{"compound": "Al4NbZr", "space_group": "F-43m", "system": "point defect V(Al)^0, 24-atom cell", "method": "GGA-PBEsol", "mean density of states in a window of roughly ±0.4 eV centred on EF [states/eV per atom]": 0.335}
{"compound": "Zn11NiMg", "space_group": "P-1", "system": "point defect O(i)^0, 26-atom cell", "method": "optB88-vdW", "mean density of states in a window of roughly ±0.4 eV centred on EF [states/eV per atom]": 0.290}
{"compound": "GaMn4Ge3", "space_group": "R3", "system": "point defect V(Mn)^0 (next to 2 Ga, 5 Ge and 6 Mn), 32-atom cell", "method": "GGA-PBEsol", "mean density of states in a window of roughly ±0.4 eV centred on EF [states/eV per atom]": 0.776, "spin polarization near EF [%]": -8.12, "net magnetic moment of the simulation cell (spin only) [μ_B]": 23.14, "maximum local spin moment [μ_B]": 1.891}
{"compound": "ε-TaN", "space_group": "P-62m", "system": "point defect Bi(Ta) (6-fold site), 1 in 18", "method": "HSE06 hybrid DFT", "mean density of states in a window of roughly ±0.4 eV centred on EF [states/eV per atom]": 0.111}
{"compound": "AgBaSi", "space_group": "Immm", "method": "r²SCAN+SOC", "mean density of states in a window of roughly ±0.4 eV centred on EF [states/eV per atom]": 0.592}
{"compound": "VNb3Ta2C3", "space_group": "P3m1", "method": "WC", "mean density of states in a window of roughly ±0.4 eV centred on EF [states/eV per atom]": 0.469}
{"compound": "Ni3Pt2Fe4Mn", "space_group": "P4mm", "system": "point defect Cu(Ni) (site 3 of 3), 6.67% Cu", "method": "GGA-PBEsol", "mean density of states in a window of roughly ±0.4 eV centred on EF [states/eV per atom]": 0.902, "spin polarization near EF [%]": -31.73, "net magnetic moment of the simulation cell (spin only) [μ_B]": 84.56, "maximum local spin moment [μ_B]": 3.263}
{"compound": "Ir3RuNi2Ba3As6", "space_group": "F222", "method": "SOGGA", "mean density of states in a window of roughly ±0.4 eV centred on EF [states/eV per atom]": 0.685}